{"formula": "Cu2Y2O2SeS", "sg": "P4mm, no. 99", "case": "electrons", "xc": "r2SCAN+SOC", "highest power factor over relaxation time (with a coefficient of at least 100 microvolt per K, 300 K) [×10¹⁰ W/(m K² s)]": 2.4}